DFT results

1. Mn₃P₂Pd (No. 26): DFT (r2SCAN) logarithmic volume derivative of the magnetic moment 0.84, bulk modulus 95.1 GPa
2. BSe₅Y₆ (No. 12): DFT (r2SCAN) unscreened free-carrier plasma energy ħω_p 3.97 eV, minimum Drude plasma frequency over polarization directions 3.85 eV, lowest bulk plasmon energy 16.54 eV, solar absorptance α_s (opaque) 60 %, luminous transmittance T_lum for a 10 nm thin film 63 %, width of the hyperbolic frequency range 0.00 eV